With r²SCAN, we obtain for monoclinic WO3 in P21/c a bulk modulus of 38 GPa. Measurements on it find a bulk modulus of 27 GPa.
With PBEsol, we obtain for intermetallic HoScMg in Pnma a bulk modulus of 48 GPa.
Calculations on the zirconium titanium boride Zr2TiB6 in P6/mmm with r²SCAN yield a bulk modulus of 247 GPa.
With r²SCAN, we obtain for NaSrAlTiO5 in C2 a bulk modulus of 111 GPa.
With PBEsol, we obtain for intermetallic Ag4CdSn in Amm2 a bulk modulus of 96 GPa.
Calculations on Li2Sc2HfC2O2 in R-3m with r²SCAN yield a bulk modulus of 156 GPa.
With r2SCAN+D4, we obtain for Y5ZrN4F4 in R-3m a bulk modulus of 122 GPa.
Calculations on LaIr4Sn2GeSb9 in P1 with r2SCAN+rVV10 yield a bulk modulus of 112 GPa.
Calculations on InSb2S4Cl in C2/m with r2SCAN+rVV10 yield a bulk modulus of 35 GPa.
Calculations on Be2SeS in I-42d with r²SCAN yield a bulk modulus of 88 GPa.
Calculations on intermetallic Lu2MoCo2 in Immm with r²SCAN yield a bulk modulus of 114 GPa.
With r²SCAN, we obtain for LiBe2BO4 in I-42m a bulk modulus of 206 GPa.